Simulation summary

We ran DFT-PBEsol on Co2PdNi2 in R-3m and found that its atomic volume is 11.4 Å^3/atom.